adsorbate-free Mo(110), one impact of a neutral 75 eV Ar atom, impact along the surface normal, aimed at 0.1 Å from the centre of the broadest gap between the top-lying atoms, b = 1.56 Å and b = 1.72 Å relative to two top Mo atoms, slab at 0 K by DFT-r2SCAN (remark: not checked against measurements; an atom ended towards the impact's periodic image; a longer run might end differently; not converged with the k-mesh; one trajectory, not a mean) -> post-impact energy of the relaxed slab and all species leaving it, kinetic energy excluded, with respect to the original slab and the isolated projectile 2.97 eV
reconstructed amorphous SiO2 with F, one impact of a neutral 25 eV Xe atom, incidence along the surface normal, lateral distance 0.56 Å to the F atom 1.4 Å below the top and 0.92 Å to the Si atom 2.3 Å below the top, slab temperature 0 K by DFT-r2SCAN (remark: not checked against measurements; the slab is thin for this impact; one trajectory, not a mean; a learned potential made the glass) -> post-impact energy of the relaxed slab and all species leaving it, kinetic energy excluded, with respect to the original slab and the isolated projectile 3.92 eV
initially adsorbate-free p(2×2) asymmetric-dimer Si(100) slab with F added at an areal density of 13.5 nm⁻², one impact of a neutral 5 eV F atom, incident along the surface normal, aim point 0.1 Å from the topmost Si, trajectory 1.30 Å from one F (0.8 Å above the top) and 1.50 Å from another F (0.6 Å above the top), T = 0 K by RPBE on r²SCAN geometries (remark: not checked against measurements; one trajectory, not a mean) -> energy of the relaxed slab containing the F, plus the ejecta at rest, minus that of the untouched slab and the free projectile -3.19 eV
HfO2(-111) (monoclinic, fluorinated, 18.3 F/nm²), one impact of a neutral 25 eV He atom, incident along the surface normal, on a trajectory passing 1.14 Å from the F atom 1.0 Å above the top and 1.30 Å from the Hf atom 0.5 Å below the top, substrate at 0 K by r²SCAN+rVV10 on r²SCAN geometries (remark: not checked against measurements; the slab is thin for this impact; one trajectory, not a mean) -> energy of the relaxed slab containing the He, plus the ejecta at rest, minus that of the untouched slab and the free projectile 1.76 eV